Al vacancy near the interface of SiO2 on the polar faces of Al0.25Ga0.75N, 0.6 Å into the Al0.25Ga0.75N from interface 1, the metal face, (0001), of Al0.25Ga0.75N against SiO2, at a site bonded to 3 N + 1 O, Fermi level at the VBM of Al0.25Ga0.75N, against fcc Al by r2SCAN (remark: one site in one model; includes a wider rearrangement of the stack; not checked against measurements) => formation energy for a defect charge of +2 5.39 eV, formation energy for a defect charge of +1 6.53 eV
aluminum vacancy (V_Al) in the vicinity of the Al2O3/Al0.25Ga0.75N(0001) interface, 6.0 Å into the Al0.25Ga0.75N from interface 1, the Ga face, (0001), of Al0.25Ga0.75N against Al2O3, at a site bonded to 4 N, Fermi level at the VBM of Al0.25Ga0.75N, against fcc Al by HSE06 (remark: one site in one model; a hybrid's energy for a metal is a doubtful reference; not checked against measurements) => formation energy for a defect charge of 0 9.76 eV, formation energy for a defect charge of -1 11.33 eV, formation energy for a defect charge of -2 13.37 eV, formation energy for a defect charge of -3 15.83 eV
CH3C(CH)(O)O on Ir(100) by r²SCAN+rVV10//rev-vdW-DF2 (remark: the same calculation in rev-vdW-DF2 missed its lab check) => formation energy w.r.t. CH4(g) + H2O(g) + H2(g) 2.98 eV
HfBr on Hf/N-terminated HfN(100) by RPBE//rev-vdW-DF2 (remark: the same calculation in rev-vdW-DF2 missed its lab check) => formation energy, ΔE_form, using solid Hf, HBr gas and H2 gas as references -0.37 eV
Cl_i defect in amorphous In-Ga-Zn oxide, cation ratio In:Ga:Zn = 5:1:6, at a site where it rests at charge -1 as a chloride ion, with Cl bonded to Zn at 2.42 Å, Ga at 2.63 Å, Zn at 2.79 Å, In at 2.84 Å, Fermi level at the conduction band minimum, against ½Cl2 by DD-PBE0 (remark: a learned potential made the glass; not checked against measurements; one site in one model) => energy of formation for charge state -1 -1.20 eV
boron adatom on boron-precovered molybdenum (321) (16.2 × 10¹⁴ preadsorbed atoms/cm²), lateral cell area: 1.11 nm² by optB88-vdW//rev-vdW-DF2 (remark: the same calculation in rev-vdW-DF2 missed its lab check on clean surfaces; the search may have missed a lower arrangement of the layer) => formation energy referenced to gas-phase BH3 and H2 -0.98 eV, ΔΔE_ads vs. clean surface (positive = weaker binding) 0.19 eV
adsorbed AlH(CH3) on IrAl(110) (mixed Al/Ir termination, F precoverage 9.8 nm⁻²), lateral cell area: 1.02 nm² by RPBE//rev-vdW-DF2 (remark: the same calculation in rev-vdW-DF2 missed its lab check on clean surfaces; the surface itself rearranges; the layer rearranges into a higher form than its reference, and a lower one may exist; the layer has a lower arrangement that the search missed; the search may have missed a lower arrangement of the layer; may include a further rebuilding of the surface) => formation energy relative to Al(s) and CH4(g) -2.67 eV
an O vacancy near the interface of monoclinic ZrO2(001) on amorphous SiO2, 1.8 Å into the monoclinic ZrO2 from interface 2, at a site bonded to 3 Zr, Fermi level at the VBM of monoclinic ZrO2, against O2 molecules by HISS (remark: one site in one model; not converged with the cell's size; not checked against measurements) => formation energy for a defect charge of +2 -2.75 eV